Simulation summary

Task: estimate the r2SCAN meta-GGA result for interstitially incorporated Al in amorphous La2Si2O7 (q = +1, mean over supercells) (remark: not checked against measurements; a learned potential made the glass; a saddle is unconfirmed; a lower path may be missing).
Answer: barrier to migrate 10 Å from its lowest site 3.59 eV

Task: estimate the LAK on r²SCAN geometries result for an O atom (bonded to 3 In and 1 Zn at 2.00 to 2.20 Å) in amorphous mixed oxide of indium, gallium and zinc in the atomic proportions 3:1:1 (melt-quench model no. 3, without defects) (remark: such values missed their lab check; a learned potential made the glass).
Answer: quadrupole coupling C_Q of ¹⁷O 2.14 MHz

Q: What does transition-state theory on ωB97M-V//r²SCAN+rVV10 give for the reaction Cl* + AsH3 → AsH2* + HCl on Si0.5Ge0.5(100)-(2×1) slab with one Cl adsorbed on each atom of the surface dimers (in-plane cell area 1.22 nm², pressure of the gas 10 Pa) (remark: r2SCAN+rVV10 missed its lab check on sticking probabilities; one random arrangement of the alloy)?
A: The Arrhenius activation energy of the reaction from the adsorbed state (250 °C) is 1.09 eV, the log10 of the rate constant of the reaction from the adsorbed state in s⁻¹ (250 °C) is 0.4, the log10 of the reverse rate constant in s⁻¹ (250 °C) is 6.0 and the log10 of the reaction probability per collision (250 °C) is -12.8.

Q: What does PBE0-D3(BJ)//ωB97X-D3(BJ) give for the gas-phase dissociative electron attachment e⁻ + ZrCl4(NCMe) → ZrCl4⁻ + MeCN (NCMe: acetonitrile) (remark: not checked against measurements)?
A: The thermochemical threshold energy at 0 K is -0.87 eV.

Task: estimate the HSE06 on r²SCAN geometries result for a Ga atom (neighbours O at 1.84, 1.89, 1.91, 1.91 and 2.30 Å; nearest metal Ga at 2.79 Å; 4.67 Å from the defect) at an O vacancy holding one H (charge 0; as H on metal; the missing O was bonded to 3 Ga; nearest metals Ga at 1.7 Å, Ga at 2.0 Å, Ga at 2.2 Å, Ga at 3.0 Å and Ga at 3.4 Å) in Ga2O3 (amorphous) (remark: a learned potential made the glass; this form is never the stable one in HSE06).
Answer: net s spin on the atom (in its PAW sphere) 0.004 electrons, net p spin on the atom (in its PAW sphere) 0.004 electrons and net d spin on the atom (in its PAW sphere) 0.001 electrons

Q: What does RPBE//r²SCAN+rVV10 give for the reaction Al(HCOO)3* → Al(HCOO)3(g) at the added Al atom (originally bonded to 5 F) on α-AlF3(01-12) + 1 AlF3 (in-plane supercell area: 1.92 nm2) (remark: not checked against measurements; a state may be metastable)?
A: The desorption energy of the etch product is 1.89 eV.

Task: estimate the B2GP-PLYP-D3(BJ)//ωB97X-D3(BJ) result for the gas-phase dissociative electron attachment e⁻ + Co(SiCl3) → Co + SiCl3⁻ (remark: not checked against measurements).
Answer: thermochemical threshold energy at 0 K -0.15 eV

Task: estimate the ωB97M-V/SMD//B3LYP-D4 result for the aqueous cleavage of the Si-H bond of SiH(GeH3)2-H (a cluster model of SiGe) by OH⁻ (3 further explicit waters, etchant at 1 mol/L, associative path) (remark: this method missed its lab check).
Answer: Gibbs energy barrier at 25 °C (largest rise from the reactants or any minimum reached first) 71.3 kJ/mol, log10 of the Eyring rate per bond in s⁻¹ (25 °C, 1 mol/L of etchant) 0.3 and log10 of the second-order Eyring rate constant per bond in L mol⁻¹ s⁻¹ (25 °C, dilute limit) 0.3

Task: estimate the DFT (PBEsol) result for 4H-SrHfO3 (vanishing stress tensor) (remark: not checked against measurements; the 4H hexagonal cell's phonons weren't tested).
Answer: energy relative to the perovskite phase 622.6 meV per formula unit

Q: What does HSE06 on r²SCAN+rVV10 geometries give for a free-standing (001) film of 6 cation layers cut from polar orthorhombic (Pca21) ZrO2 (polar axis c, with 1 × (F⁻ added on the positive face and H⁺ added on the negative face) per 27 Å² cell) (remark: not checked against measurements; sensitive to the arrangement of H)?
A: The vacuum level at the polarization's positive face minus that at its negative face is -0.19 eV.

Q: What does r²SCAN-D4//ωB97X-D3(BJ) give for the gas-phase dissociative electron attachment e⁻ + GeMe3(Me-amd) → GeMe3 + Me-amd⁻ (Me-amd: N,N'-dimethylacetamidinato) (remark: not checked against measurements)?
A: The thermochemical threshold energy at 0 K is 1.53 eV.

Task: estimate the DFT-LDA result for polar o-ZrO2 with 6.25% of the cations replaced by Gd and 1.56% of the O sites left vacant as compensation (fully relaxed, one Zr30Gd2O63 special quasirandom structure (SQS), single-domain, x_1 along the long axis and x_3 along P, with P referenced to fluorite) (remark: not checked against measurements).
Answer: elastic constant C44 72 GPa, elastic constant C55 77 GPa and elastic constant C66 112 GPa